Computed values

When CuAgIn2Te4 in Pm is calculated with SG4 (remark: doubtful: it includes the strain energy of another functional's geometry), the mixing enthalpy with respect to R3m CuInTe2 and R3m AgInTe2 is 0.281 meV per atom.